Computed values

Q: What does DFT-r2SCAN give for neutral Ru on the Zn site (Ru$_\text{Zn}$) in RuZnSn$_{4}$ (space group I4/mcm, no. 140) (24-atom supercell, elemental reference states)?
A: The formation energy is 0.36 eV.

Task: estimate the DFT-HSE06 result for a neutral H interstitial (H$_\text{i}$) in HfIrCu$_{4}$ (space group F-43m, no. 216) (24-atom supercell, elemental reference states) (remark: doubtful: it includes the strain energy of another functional's geometry).
Answer: formation energy -0.17 eV

Task: estimate the SG4 result for a neutral B interstitial (B$_\text{i}$) in Sr$_{2}$Pd$_{4}$As$_{3}$ (space group C2, no. 5) (36-atom supercell, elemental reference states) (remark: doubtful: it includes the strain energy of another functional's geometry).
Answer: formation energy 0.52 eV

Task: estimate the DFT-r2SCAN result for a neutral Se-on-Ni antisite in MnNiSe2 (space group P-3m1) (36-atom cell, from the pure elements) (remark: doubtful: the cell may not be fully relaxed).
Answer: formation energy 2.45 eV

Task: estimate the DFT-r2SCAN result for neutral Bi on the Zr site (Bi$_\text{Zr}$) in ZrBi (space group P2$_{1}$3, no. 198) (Zr-rich limit, 32-atom supercell).
Answer: formation energy 3.48 eV

Q: What does WC give for a neutral Bi-site vacancy (V$_\text{Bi}$) in anti-ThCr2Si2-type La$_{2}$BiO$_{2}$ (25-atom supercell, elemental reference states) (remark: doubtful: it includes the strain energy of another functional's geometry)?
A: The formation energy is 1.63 eV.

Q: What does SevenNet-0 (machine-learned potential) give for a neutral In vacancy (site 3 of 3) in YSc2In3N6 (space group Pmm2) (24-atom cell, from the pure elements)?
A: The formation energy is 2.12 eV.

Task: estimate the MS-B86bl result for a neutral As-on-Fe antisite in SrFeRhAs2 (space group I-4m2) (25-atom cell, from the pure elements) (remark: doubtful: it includes the strain energy of another functional's geometry).
Answer: formation energy 1.24 eV